DFT results

## Pd4Ni in I4/mmm, +2% uniaxial strain along [110], other dimensions held
r2SCAN-L results
density of states within about 0.2 eV of the Fermi level: 1.279 states/eV per atom
spin polarisation near the Fermi level: -47.06 %
largest spin moment on one atom: 0.963 μB